r²SCAN+rVV10 on rescaled r²SCAN geometries run on Ru2Al3 (I4/mmm), phosphorus trapped by the ruthenium vacancy, P next to 4 Ru and 5 Al, one Al atom moved from its own site to a site of Ru, including the vacancy's formation, P taken from P2 gas, removed Ru referred to the pure element (remark: not checked against measurements) finished: energy of solution ΔE_sol (ZPE not included) = -0.31 eV, dissolution energy with r2SCAN zero-point correction = -0.27 eV